DFT results

- GeSeSnTe(112̄0) surface (space group R3m, no. 160), 4.2-Å-thick slab: DFT (PBEsol) electron affinity χ 3.9 eV
- diamond-cubic germanium(110) surface, 18.3 Å film with H-terminated surfaces: SCAN electron affinity χ 4.0 eV
- C₂SiSn(112̄0) surface (space group R3m, no. 160), 10.0-Å-thick slab: HSE06 hybrid DFT electron affinity χ 4.4 eV
- Al₂In₂N₃P(010) surface (space group Cm, no. 8), 3.5-Å-thick slab: DFT (PBEsol) electron affinity χ 3.8 eV
- A-type Lu2O3 (space group P-3m1), (0001) surface, 17.3 Å film: r²SCAN+D3(BJ) electron affinity χ 2.4 eV; vs experiment: Lu2O3 (Ia-3): electron affinity = 2 eV
- dibismuth tritelluride (Bi₂Te₃) (space group R3̄m, no. 166), isolated sheet, number of layers: 3: r²SCAN+rVV10 electron affinity χ 4.4 eV; vs experiment: Bi2Te3 (R-3m): electron affinity = 5.2 eV
- Mg₂O₃Zn(001) surface (space group C2/m, no. 12), 5.7-Å-thick slab: vdW-DF-C09 electron affinity χ 3.5 eV
- GeAsSe (space group Pnna), sheet, 3 layers: revPBE+D3(BJ) electron affinity χ 3.7 eV
- STeW, V_S⁰ center in a sheet, 36-atom supercell: DFT (PBE) (remark: doubtful) electron affinity χ 3.3 eV
- CdCl2, Se substituting for Cl in a sheet, 1 in 24: r2SCAN meta-GGA (remark: doubtful) electron affinity χ 6.7 eV
- Ge₃Si₂Sn(100) surface (space group I4̄m2, no. 119), 4.1 Å film with H-terminated surfaces: DFT (PBEsol) electron affinity χ 3.3 eV
- zinc-blende aluminum monophosphide(110) surface, 5.8-Å-thick slab: WC electron affinity χ 5.2 eV
- CuPt-ordered Ga2PAs (space group R3m), (11-20) surface, 6.0 Å film: HSE06@PBE electron affinity χ 4.6 eV
- Cd₂IP(112̄0) surface (space group R3m, no. 160), 4.3-Å-thick slab: DFT (PBEsol) electron affinity χ 3.5 eV
- InSbTe₃ (space group R3m, no. 160), isolated sheet, layer count 1: optB88-vdW (remark: doubtful) electron affinity χ 4.8 eV
- o-hafnium(IV) oxide(100) surface (space group Pca2₁, no. 29), 10.4-Å-thick slab: DFT (PBEsol) (remark: doubtful: the cells may differ in a second way, such as a distortion that only some of them made, so their differences needn't come from the stated change) electron affinity χ 3.0 eV; vs experiment: HfO2 (phase not stated): electron affinity = 2.7 eV